Pb2FeNbO6 [I4/mmm], Tl substituting for Pb, 1 in 6 by DFT-PBEsol (remark: not the ground state; doubtful) -> net spin moment of the cell 12.76 μB
Ga<sub>2</sub>STe, two-dimensional crystal by WC -> electron affinity 4.29 eV